DFT results

In4Te2SeS [Pm], sheet, 1 layer / PBE+D3(BJ) / CBM depth below vacuum 4.23 eV